First-principles data

[LDA] tetragonal thallium indium diselenide (space group #140): computed Eg = 0.36 eV [experimental value: band gap 1.22 eV (single crystal, 300 K, indirect)]
[SCAN] rhombohedral Ta2Co3Ir (space group #166): DOS near EF (about ±0.2 eV) = 0.924 states/eV per atom, spin polarization near EF = -9.73 %, largest local magnetic moment (spin contribution) = 1.542 μB